Simulation summary

Formula, Case, Method, Remark, Result
α-cristobalite SiO2(101) with 4.9 single silanols per nm², "reaction O-H* + Al(iBu)3 → O-Al(iBu)2* + isobutane (first ligand exchange), 1.63 nm² cell", rev-vdW-DF2//r²SCAN+rVV10, r2SCAN+rVV10 missed its lab check on barriers, "reaction barrier with respect to the adsorbed initial state 0.49 eV; transition state energy ETS referenced to the non-interacting reactants -0.77 eV; backward activation energy from the adsorbed product complex 1.99 eV; largest energy rise from any state to any later state along the reaction coordinate, including product desorption 0.49 eV"
(2×1)-reconstructed Ge(100) surface with one SH/H pair on every dimer and all SH on the same side of the row, "etch step (*Ge)2(*GeH)Ge(SH) + HCl(g) → (*Ge)2(*GeH)GeCl + H2S(g) (HCl replacing SH), at the Ge initially bonded to S at 2.27 Å and to Ge at 2.45, 2.46 and 2.51 Å, breaking its 2.27 Å bond, 1.28 nm² cell", HSE06-D3(BJ)//r²SCAN+rVV10 with a CCSD(T) cluster correction, r2SCAN+rVV10 missed its lab check on barriers, activation energy Ea with respect to the adsorbed reactant state 0.99 eV; transition state energy ETS referenced to the free reactants 0.69 eV; backward barrier from the surface-bound products 1.07 eV
adsorbate-free β-Si3N4(10-10), "etch step HBr(g) → Br (on 1 Si) + H (on 1 N) (HBr splitting its H-Br bond, starting over Si and N), 1.32 nm² slab model", RPBE//r²SCAN+rVV10, not checked against measurements, activation energy Ea with respect to the adsorbed reactant state 0.24 eV; transition state energy ETS referenced to the free reactants -0.07 eV; backward barrier 1.63 eV
"stepped Si(001)-(2×1) (rebonded SB steps, otherwise clean)", "reaction SiH2CH3* → SiH2* + CH3* (decomposition of an adsorbed fragment; the group's CH3 moves to a surface Si atom that is two bonds from its site, and its Si atom bonds to a surface Si atom that is bonded to its site) at two neighbouring rebonded atoms at a step's foot (Si-SiH2CH3 and Si-H), lateral cell area of 4.73 nm²", r²SCAN+rVV10, "this method missed its lab check on barriers; a bare dimer is flat rather than buckled in some state; its electronic state is in doubt; the steps were kept buckled, though a level form with spins is lower in some methods", Ea 1.33 eV; reverse activation barrier Ea(rev) 2.06 eV